{"formula": "MoNb2B", "sg": "Cmcm, No. 63", "xc": "r²SCAN", "magnetization M [μ_B/atom]": 0.00}